PBEsol gives Mo2P3 (space group P-6m2) (+1.5% biaxial strain in the (0001) plane) (remark: without LO-TO splitting) a maximum zone-center phonon frequency (no LO-TO splitting) of 558 1/cm. r²SCAN gives In₄As₂PSb (space group I4̄) (ε_biax = +2% in the (001) plane, all other strains zero) (remark: without LO-TO splitting) a maximum zone-center phonon frequency (no LO-TO splitting) of 278 1/cm. MACE-MPA-0 (machine-learned potential) predicts that ZrNi₆Al (space group P4/mmm) (ε_biax = +1.5% in the (110) plane) (remark: without LO-TO splitting) has a maximum zone-center phonon frequency (no LO-TO splitting) of 273 1/cm. MACE-MPA-0+D3(BJ) (machine-learned potential) predicts that Mo₂SSe₂Te (space group R3m) (ε_biax = -2.4% in the (0001) plane) (remark: without LO-TO splitting) has a maximum zone-center phonon frequency (no LO-TO splitting) of 420 1/cm. LDA gives L12 Pt₃Ag (uniaxially strained by +1.6% along [001], zero transverse strain) (remark: without LO-TO splitting) a maximum zone-center phonon frequency (no LO-TO splitting) of 208 1/cm. vdW-DF2 predicts that IrAg₂Cu₃ (space group P2/m) (remark: without LO-TO splitting) has a maximum zone-center phonon frequency (no LO-TO splitting) of 204 1/cm. HSE12 gives BaSrCrTaO₆ (space group F4̄3m) (pressure: 6 GPa) (remark: not the ground state; without LO-TO splitting) a maximum zone-center phonon frequency (no LO-TO splitting) of 897 1/cm. r²SCAN predicts that HfTi₂V₆Mn₃ (space group Immm) (ε_biax = -1.2% in the (001) plane) (remark: without LO-TO splitting) has a maximum zone-center phonon frequency (no LO-TO splitting) of 315 1/cm.